DFT results

At the r²SCAN + SOC level, conduction electrons in Bi2TeI (space group R-3m, no. 166) (remark: The undoped crystal's own electrons and holes change the coefficient by 10 μV/K or more up to 10²⁰ per cm³ at 300 K, up to 10²⁰ at 600 K and up to 10²⁰ at 900 K, and the second set's often at heavier doping and lower temperature too. Those values hang on the overlap, and on giving electrons and holes the same relaxation time. r2SCAN can close a real gap. HSE06 gives these bands no gap) shows a Seebeck coefficient at 600 K (doping 1e+18 per cm³) of -5 μV/K, a Seebeck coefficient at 600 K (doping 1e+19 per cm³) of -7 μV/K, a Seebeck coefficient at 600 K (doping 1e+20 per cm³) of -27 μV/K and a Seebeck coefficient at 600 K (doping 1e+21 per cm³) of -27 μV/K.